Calculated properties

## Bi2MgPdO6 (P2_1/c)
r²SCAN results
O 2p orbital occupancy per atom: 5.0
O 2p-band center vs. VBM (occupied states): -3.12 eV

## MnZrS3 (P2_1/m)
r²SCAN results
Mn 3d orbital occupancy per atom: 5.3
Mn 3d-band center vs. VBM (occupied states): -2.81 eV
Zr 4d orbital occupancy per atom: 2.6
S 3p orbital occupancy per atom: 4.8
S 3p-band center vs. VBM (occupied states): -3.20 eV

## PuICl (C2/m)
r²SCAN+rVV10 results
local magnetic moment on Pu: 5.18 Bohr magnetons
local magnetic moment on I: -0.04 Bohr magnetons

## Na6O(AsO4)Br (F-43m)
r²SCAN shifted to the HSE06 gap results
direct absorption edge (α = 10 μm⁻¹): 6.01 eV
α_dir(589 nm): 0.00 per μm
η_max of an ideal 0.5 μm thick solar cell (direct transitions only): 0.7 %

## Ta3GaB2 (P63/mmc)
r²SCAN results
ΔHf: -0.60 eV/atom

## Na2Ba6Si4O15 (P2_1/c)
r²SCAN shifted to the HSE06 gap results
direct absorption edge (α = 1 μm⁻¹): 6.45 eV
calculated E_onset − Eg: 0.53 eV
direct absorption edge (α = 10 μm⁻¹): 7.18 eV
α_dir(589 nm): 0.00 per μm
η_max of an ideal 0.5 μm thick solar cell (direct transitions only): 0.0 %

## MnAmSe3 (Cmcm)
r²SCAN results
Js: 1.04 T
spin polarization at the Fermi level: 100 %

## AcCrPoO6 (P-31c)
r²SCAN results
effective mass of electrons: 2.20 m_0

## CePr2SmN4 (P2/m)
r²SCAN results
Ce–N nearest-neighbor distance: 2.47 angstrom
Sm–N nearest-neighbor distance: 2.53 angstrom
Pr–N nearest-neighbor distance: 2.59 angstrom

## CaCuSn (P-6m2)
r²SCAN results
Drude plasma energy ħΩ_p: 4.89 eV
rms band velocity at the Fermi level: 9.19 ×10⁵ m/s
λ × ρ0: 19.9 ×10⁻¹⁶ Ω m²
lowest free-carrier plasma energy: 3.59 eV
ħω_p (max): 6.78 eV
ρλ along the most favorable axis: 11.1 ×10⁻¹⁶ Ω m²

## BaYb(CN2)Cl2 (Cm)
r²SCAN results
atomic volume: 21.4 Å^3/atom

## MnAuZn2 (Fm-3m)
r²SCAN results
size of the spin moment per manganese atom with spin-orbit interaction included: 4.03 Bohr magnetons
total ms (with SOC): 4.11 μB per formula unit